First-principles data

* reaction WOF$_4$(g) + SiH$_4$(g) → WO(SiH$_3$)F$_3$(g) + HF(g): r2SCAN-D4//ωB97X-D3(BJ) (remark: not checked against measurements) heat of reaction ΔH at 298 K 141.3 kJ mol⁻¹
* gas-phase reaction WF6 + HOSiH2OSiH2OH → W(OSiH2OSiH2OH)F5 + HF, second reactant: a molecular model of a pair of neighbouring silanols; surface modeled: silica: ωB97M-V//ωB97X-D3(BJ) (remark: not checked against measurements) heat of reaction ΔH at 298 K -19.5 kJ mol⁻¹, ΔG$_{rxn}$ (100 °C, 1 bar) -13.0 kJ mol⁻¹, ΔG$_{rxn}$ (200 °C, 1 bar) -10.4 kJ mol⁻¹, ΔG$_{rxn}$ (300 °C, 1 bar) -7.7 kJ mol⁻¹, ΔG$_{rxn}$ (400 °C, 1 bar) -5.0 kJ mol⁻¹
* vapor-phase ligand metathesis of WF$_6$ with BH$_3$ giving WHF$_5$ and BH$_2$F: PBE0-D3(BJ)//ωB97X-D3(BJ) (remark: not checked against measurements) heat of reaction ΔH at 298 K 20.4 kJ mol⁻¹
* the gas-phase reaction AsH2(OMe) → AsH3 + HCHO: ωB97M-V//PBE0-D3(BJ) (remark: not checked against measurements) heat of reaction at 298 K (ΔH, negative if exothermic) 64.0 kJ mol⁻¹, reaction Gibbs free energy at 298 K and 1 bar 21 kJ mol⁻¹, reaction Gibbs free energy at 500 K and 1 bar -9 kJ mol⁻¹, reaction Gibbs free energy at 700 K and 1 bar -38 kJ mol⁻¹
* insertion reaction IrCl3 + SiH2 → Ir(SiH2Cl)Cl2 in the gas phase: PBE0-D3(BJ)//ωB97X-D3(BJ) (remark: the same calculation in ωB97M-V missed its lab check on transition metals' reaction enthalpies; strong spin-orbit coupling is left out) heat of reaction ΔH at 298 K -420.8 kJ mol⁻¹
* gas-phase reaction SiBr2I2 → SiBr2 + I2: optB88-vdW//PBE0-D3(BJ) (remark: not checked against measurements) ΔH$_{rxn}$ at 298 K 241.9 kJ mol⁻¹
* gas-phase reaction between HfCl$_4$ and SiF$_2$ yielding the insertion product Hf(SiClF$_2$)Cl$_3$: PW6B95-D3(BJ)//ωB97X-D3(BJ) (remark: the same calculation in ωB97M-V missed its lab check on transition metals' reaction enthalpies; the bond is only partly broken in the product) heat of reaction ΔH at 298 K -27.5 kJ mol⁻¹
* vapor-phase oxidative addition (OA) step RhCl(CO) + HI → RhHClI(CO): PW6B95-D3(BJ)//ωB97X-D3(BJ) (remark: the same calculation in ωB97M-V missed its lab check on transition metals' reaction enthalpies) heat of reaction ΔH at 298 K -131.2 kJ mol⁻¹
* gas-phase reaction Al(CH3O)(CH3)2 → Al(CH3)2 + CH3O: PBE0-D3(BJ) (remark: not checked against measurements) ΔH$_{rxn}$ at 298 K 456.7 kJ mol⁻¹, reaction entropy at 298 K and 1 bar 153 J/(mol K)
* gas-phase reaction Ni(dmap)2 → Ni(CH3NCH2CH(CH3)O)(dmap) + CH3, dmap: 1-dimethylamino-2-propoxide: r2SCAN-D4//PBE0-D3(BJ) (remark: not checked against measurements; a ground state's spin is unsure) ΔH$_{rxn}$ at 298 K 228.2 kJ mol⁻¹
* gas-phase ligand exchange Mo(N(CH3)2)4 + SiH2Cl2 → Mo(N(CH3)2)3Cl + SiH2ClN(CH3)2: r2SCAN-D4//ωB97X-D3(BJ) (remark: not checked against measurements) heat of reaction ΔH at 298 K -43.4 kJ mol⁻¹
* gas-phase reaction BH2(CF3) → BH + CHF3: CCSD(T)//PBE0-D3(BJ) (remark: not checked against measurements) heat of reaction at 298 K (ΔH, negative if exothermic) 313.9 kJ mol⁻¹